r2SCAN+rVV10 predicts that AlB2-type YSi2(10-11) deposited on hexagonal AlN(11-20) (remark: this method failed a lab check: work of separation) has an ideal work of separation of 1.46 J/m².
r2SCAN+rVV10 gives cubic RbBr(100) deposited on orthorhombic Sr2SnS4(010) an ideal work of separation of 0.309 J/m², a shortest interatomic distance across the interface of 2.98 angstrom and an interfacial dipole shift of -0.134 eV.
r2SCAN+rVV10 gives hexagonal MoTe2(0001) deposited on trigonal Te(10-10) an ideal work of separation of 0.294 J/m², a shortest interatomic distance across the interface of 3.55 angstrom and an interfacial dipole shift of -0.0710 eV.
r2SCAN+rVV10 predicts that cubic CdTe(110) deposited on cubic PbTe(110), coincidence cell 2 has an ideal work of separation of 0.686 J/m², a shortest interatomic distance across the interface of 2.86 angstrom and an interfacial dipole shift of 0.371 eV.
r2SCAN+rVV10 predicts that I41/a CaMoO4(001) on C2/c GdNbO4(010) has an ideal work of separation of 1.46 J/m², a shortest interatomic distance across the interface of 2.42 angstrom and an interfacial dipole shift of -0.166 eV.
r2SCAN+rVV10 predicts that Pn-3m Cu2O(111) on I41/amd YVO4(110) has an ideal work of separation of 1.36 J/m², a shortest interatomic distance across the interface of 1.85 angstrom and an interfacial dipole shift of -0.0128 eV.
r2SCAN+rVV10 gives tetragonal ZnF2(101) deposited on hexagonal MoS2(0001) an ideal work of separation of 0.341 J/m², a shortest interatomic distance across the interface of 2.88 angstrom and an interfacial dipole shift of 0.397 eV.
r2SCAN+rVV10 gives Nb(110) on Ti2N(111) (anti-rutile structure) an ideal work of separation of 3.69 J/m², a Wad (capped at 2γ_metal) of 3.69 J/m², a Young's contact angle of 60.6 degrees and an interfacial separation of 2.19 angstrom.
r2SCAN+rVV10 gives hexagonal Co(0001) deposited on orthorhombic YGe(001) an ideal work of separation of 2.54 J/m², a shortest interatomic distance across the interface of 2.40 angstrom and a work function difference (Co minus YGe) of 1.82 eV.
r2SCAN+rVV10 predicts that cubic CaO(100) deposited on tetragonal AuI(001) has an ideal work of separation of 0.311 J/m², a shortest interatomic distance across the interface of 3.05 angstrom and an interfacial dipole shift of -0.350 eV.
r2SCAN+rVV10 predicts that Ni(111) on N-ended TaN(11−21) (ε-TaN structure) has an ideal work of separation of 3.18 J/m², a Wad (capped at 2γ_metal) of 3.18 J/m², a Young's contact angle of 73.2 degrees and an interfacial separation of 1.06 angstrom.
r2SCAN+rVV10 predicts that Fm-3m CsF(100) on Fm-3m PbS(100), fit 2 has an ideal work of separation of 0.295 J/m², a shortest interatomic distance across the interface of 2.38 angstrom and an interfacial dipole shift of -0.954 eV.
r2SCAN+rVV10 predicts that I-42d ZnSnP2(110) on P-4m2 AlGaAs2(100) [zincblende (110)] has an ideal work of separation of 1.97 J/m², a shortest interatomic distance across the interface of 2.35 angstrom and an interfacial dipole shift of 0.112 eV.
r2SCAN+rVV10 gives cubic CsBr(110) deposited on SnSe(100) (Pnma) an ideal work of separation of 0.309 J/m², a shortest interatomic distance across the interface of 3.36 angstrom and an interfacial dipole shift of -0.705 eV.
r2SCAN+rVV10 predicts that ilmenite-type CaSnO3(10-14) deposited on cubic SiGe(110) has an ideal work of separation of 2.09 J/m², a shortest interatomic distance across the interface of 1.67 angstrom and an interfacial dipole shift of -0.829 eV.
r2SCAN+rVV10 predicts that rhombohedral LiTaO3(11-20) deposited on tetragonal GeO2(100) has an ideal work of separation of 2.58 J/m², a shortest interatomic distance across the interface of 1.86 angstrom and an interfacial dipole shift of -2.16 eV.